Calculated properties

* cyclo[C(CC)CCCCHCH](ads) on Ru(10-11): RPBE//rev-vdW-DF2 (remark: the same calculation in rev-vdW-DF2 missed its lab check) E<sub>f</sub> (vs. CH<sub>4</sub>(g), H<sub>2</sub>(g)) 11.80 eV
* single F-for-O substitution in a low-density model of amorphous InGaZnO<sub>4</sub> at 4.75 g/cm³, at an O site originally bonded to Ga at 1.86 Å, Zn at 1.96 Å, Zn at 2.00 Å, Zn at 2.07 Å, Fermi level at the conduction band minimum, against ½F2 and ½O2: r2SCAN (remark: a learned potential made the glass; not checked against measurements; one site in one model; in a larger cell the conduction band may take its electrons) charged-state formation energy (q = -1) 0.73 eV
* N(CH<sub>3</sub>)<sub>2</sub>-precovered Mo(110) (4.5 N(CH<sub>3</sub>)<sub>2</sub> per nm²) with adsorbed NH<sub>2</sub>, 1.12 nm² cell: RPBE//rev-vdW-DF2 (remark: the same calculation in rev-vdW-DF2 missed its lab check on clean surfaces; the layer rearranges into a higher form than its reference, and a lower one may exist) E<sub>f</sub> (vs. NH<sub>3</sub>(g), H<sub>2</sub>(g)) -0.05 eV, change in adsorption energy relative to the clean surface (positive = weaker binding) 0.69 eV